DFT results

Task: estimate the r2SCAN+D3(BJ) result for a neutral Cu interstitial in monoclinic Br2CdI2Pb (C2/m) (36-atom cell, μ_i = μ_i(pure element)).
Answer: formation energy 2.28 eV

Task: estimate the DFT-LDA result for a neutral Al vacancy (site 1 of 2) in MgAl2Se4 (I-4) (35-atom cell, from the pure elements) (remark: doubtful: it includes the strain energy of another functional's geometry).
Answer: formation energy 5.32 eV

Q: What does GGA-PBEsol give for a neutral Cu-on-Mg antisite in MgCuP (F-43m) (24-atom cell, from the pure elements)?
A: The formation energy is 1.12 eV.

Task: estimate the WC result for a neutral Ga vacancy defect (site 1 of 6) in triclinic AsGa6P2Sb3 (P1) (24-atom cell, μ_i = μ_i(pure element)) (remark: doubtful: it includes the strain energy of another functional's geometry).
Answer: formation energy 2.65 eV

Task: estimate the GGA-PBEsol result for a neutral Sc vacancy defect (site 2 of 4) in orthorhombic InN7Sc4Y2 (Imm2) (28-atom cell, μ_i = μ_i(pure element)) (remark: doubtful).
Answer: formation energy 9.59 eV

Task: estimate the r²SCAN result for a neutral S vacancy defect (6-fold site) in rhombohedral LiS2Sb (R-3) (48-atom cell, μ_i = μ_i(pure element)).
Answer: formation energy 1.67 eV

Task: estimate the r²SCAN result for a neutral Y vacancy defect in cubic LaOs4Y (F-43m) (48-atom cell, μ_i = μ_i(pure element)).
Answer: formation energy 4.16 eV

Task: estimate the r2SCAN+rVV10 result for a neutral Te vacancy (site 3 of 5) in HfPd4Te5Se5 (P3m1) (45-atom cell, from the pure elements).
Answer: formation energy 0.95 eV

Q: What does GGA-PBEsol give for a neutral Au vacancy defect (4-fold site) in tetragonal Au3Ba2MgZn4 (P-4m2) (30-atom cell, μ_i = μ_i(pure element))?
A: The formation energy is 1.78 eV.

Q: What does GGA-PBEsol give for a neutral Na antisite on the Sc site in cubic Cs2H6NaSc (Fm-3m) (40-atom cell, μ_i = μ_i(pure element))?
A: The formation energy is 5.56 eV.

Task: estimate the PET-OMat-S (machine-learned potential) result for a neutral Te vacancy (site 2 of 2) in Mn2TiCrTe6 (R3) (30-atom cell, from the pure elements).
Answer: formation energy 1.77 eV

Q: What does r2SCAN+SOC give for a neutral Si vacancy defect (site 5 of 6) in monoclinic Ni4Pd3PtSi8 (Pm) (32-atom cell, μ_i = μ_i(pure element)) (remark: doubtful: it includes the strain energy of another functional's geometry)?
A: The formation energy is 1.13 eV.

Task: estimate the SOGGA result for a neutral H interstitial in hexagonal AlB8Mg3 (P6/mmm) (48-atom cell, μ_i = μ_i(pure element)).
Answer: formation energy 0.64 eV

Task: estimate the r2SCAN+SOC result for a neutral Te vacancy (site 1 of 3) in TaW3S5Te3 (Pm) (24-atom cell, from the pure elements) (remark: doubtful: it includes the strain energy of another functional's geometry).
Answer: formation energy 2.17 eV

Q: What does MACE-MPA-0 (machine-learned potential) give for a neutral Mg vacancy defect in tetragonal Mg2PdZn5 (I4/mmm) (32-atom cell, μ_i = μ_i(pure element))?
A: The formation energy is 0.96 eV.

Task: estimate the optB88-vdW result for a neutral Se vacancy defect (site 6 of 6) in rhombohedral Cd5Se6Te2Zn3 (R3m) (48-atom cell, μ_i = μ_i(pure element)) (remark: doubtful: it includes the strain energy of another functional's geometry).
Answer: formation energy 2.69 eV

Task: estimate the GGA-PBEsol result for a neutral In vacancy (6-fold site) in In3Au3PdSn2 (P3m1) (36-atom cell, from the pure elements) (remark: doubtful).
Answer: formation energy 1.17 eV

Task: estimate the GGA-PBEsol result for a neutral Mo vacancy defect (site 2 of 2) in tetragonal Mo3W5 (P4/mmm) (Mo-rich case, periodic cell with 32 atoms).
Answer: formation energy 3.68 eV

Task: estimate the MACE-MPA-0 (machine-learned potential) result for a neutral Ir vacancy defect in tetragonal Ga4InIrY (P4/mmm) (28-atom cell, μ_i = μ_i(pure element)).
Answer: formation energy 2.57 eV

Task: estimate the r²SCAN result for a neutral N vacancy defect (4-fold site) in tetragonal BaN2Ti (P4/nmm) (32-atom cell, μ_i = μ_i(pure element)).
Answer: formation energy 3.17 eV

Task: estimate the DFT-LDA result for a neutral Ga vacancy (site 3 of 6) in Ga6P3As2Sb (Pmm2) (24-atom cell, from the pure elements) (remark: doubtful: it includes the strain energy of another functional's geometry).
Answer: formation energy 3.97 eV

Q: What does MACE-MPA-0 (machine-learned potential) give for a neutral Mo vacancy defect (site 2 of 2) in tetragonal Ir2Mo5Nb (P-4m2) (32-atom cell, μ_i = μ_i(pure element))?
A: The formation energy is 1.70 eV.

Q: What does HSE06+D3(BJ) give for a neutral Se-on-S antisite (site 1 of 2) in Se2S (P1) (36-atom cell, S-rich) (remark: doubtful: it includes the strain energy of another functional's geometry)?
A: The formation energy is 0.09 eV.

Task: estimate the HSE result for a neutral In vacancy defect (6-fold site) in rhombohedral CuIn4Pd2 (R-3m) (28-atom cell, μ_i = μ_i(pure element)) (remark: doubtful: it includes the strain energy of another functional's geometry).
Answer: formation energy 1.94 eV